Q: What does r2SCAN with HSE06 band edges give for an aluminum atom occupying a silicon lattice site (Al<sub>Si</sub>) in chalcopyrite cadmium silicon arsenide (at the chemical potential limit most favorable to the defect)?
A: The formation energy with Fermi level in mid gap is 0.06 eV.

Q: What does r2SCAN meta-GGA give for a neutral silicon monovacancy (V<sub>Si</sub>) in NiPt<sub>3</sub>Si<sub>4</sub> (space group P2<sub>1</sub>/m) (Wyckoff 2e, x = 0.82, y = 0.25, z = 0.04, silicon-rich growth conditions)?
A: The defect formation energy is 0.3 eV.

Q: What does HSE06 hybrid DFT give for the (110) facet of LiLa<sub>4</sub>CuO<sub>8</sub> (space group Cmmm) (terminated by a half-occupied layer of Li, with La beneath, from the bulk band edges)?
A: The ionization energy is 4.3 eV.

Task: estimate the HSE06 hybrid DFT result for an interstitial nitrogen atom neighboring an arsenic atom occupying a silicon lattice site (N<sub>i</sub>–As<sub>Si</sub>) in 4H-silicon carbide (space group P6<sub>3</sub>mc) (remark: shallow levels aren't counted).
Answer: highest stable charge 2 e and lowest stable charge 0 e

Task: estimate the r2SCAN meta-GGA result for the (010) facet of YCuS<sub>2</sub> (space group P2<sub>1</sub>2<sub>1</sub>2<sub>1</sub>) (S-terminated, with S beneath).
Answer: outer atoms move out from slab middle (S) 0.06 Å

Task: estimate the HSE06 hybrid DFT result for the (130) surface of AgSnO(PO4) (space group C2/c) (ending in 2 O over 2 O and O, from the bulk band edges).
Answer: ionization energy 7.5 eV

Q: What does r2SCAN with HSE06 band edges give for an interstitial hydrogen atom (H<sub>i</sub>) in monazite-type bismuth phosphate (space group P2<sub>1</sub>/c) (at the chemical potential limit most favorable to the defect)?
A: The formation energy with Fermi level in mid gap is 0.43 eV.

Task: estimate the r2SCAN meta-GGA result for CuV<sub>6</sub>O<sub>15</sub> (space group P-1).
Answer: magnetisation 0.016 T and spin polarisation at Fermi level 44 %

Q: What does r2SCAN with HSE06 band edges give for a sodium monovacancy (V<sub>Na</sub>) in NASICON NaSn<sub>2</sub>(PO<sub>4</sub>)<sub>3</sub> (space group R-3c) (at the chemical potential limit most favorable to the defect)?
A: The formation energy with Fermi level in mid gap is 0.31 eV.

Task: estimate the r2SCAN meta-GGA result for a neutral Bi vacancy in Bi2O2S (space group Pnnm) (Bi-rich).
Answer: unrelaxed formation energy 6.57 eV

Task: estimate the HSE06 hybrid DFT result for the (110) facet of Li<sub>2</sub>CdSiO<sub>4</sub> (space group Pmn2<sub>1</sub>) (Cd-terminated, with O beneath, from the bulk band edges).
Answer: ionization energy 6.5 eV

Q: What does r2SCAN meta-GGA give for intermetallic TbPt4In(110) surface (space group F-43m) (top layer half a plane of Pt, then TbPt2In)?
A: The tensile surface stress averaged over directions is 2.2 N/m.

Task: estimate the r2SCAN with HSE06 band edges result for Zr on La's site in La2SnS5 (space group Pbam) (in the growth that favours it most) (remark: further charges may be stable).
Answer: formation energy with Fermi level in mid gap 0.81 eV

Task: estimate the HSE06 hybrid DFT result for a native zinc interstitial (Zn<sub>i</sub>) in ilmenite-type zinc metastannate (space group R-3) (remark: further charges may be stable).
Answer: transition level above valence band (+2/+1) 3.29 eV, transition level below conduction band (+2/+1) 0.07 eV, transition level above valence band (+1/0) 3.34 eV and transition level below conduction band (+1/0) 0.02 eV

Task: estimate the r2SCAN+rVV10 result for AgP<sub>15</sub> (space group P-1).
Answer: layer thickness between outermost nuclei 9.28 Å, layer spacing in the crystal 10.75 Å and shortest contact between layers 3.28 Å

Q: What does r2SCAN with HSE06 band edges give for a sulfur atom occupying an oxygen lattice site (S<sub>O</sub>) in WO<sub>3</sub> (tungsten trioxide) (space group P2<sub>1</sub>/c) (4e Wyckoff site, (x, y, z) = (0.25, 0.18, 0.49)) (remark: further charges may be stable)?
A: The emission width at 300 K (hole capture at charge 0) is 0.62 eV.